Computed values

r2SCAN+rVV10 gives Pd(AsF6)2 (space group P-1) a √⟨u²⟩ per Cartesian component for Pd at 298 K of 0.101 Å, a √⟨u²⟩ per Cartesian component for As at 298 K of 0.102 Å and a √⟨u²⟩ per Cartesian component for F at 298 K of 0.135 Å.
r2SCAN with spin–orbit coupling gives C12H8MnN2Se3Sn (space group P-1) a mL(Mn) with the spin axis along [0.12 0.56 1] of 0.011 μB and a mL(Mn) with the spin axis along [1 −0.28 0.48] of 0.010 μB.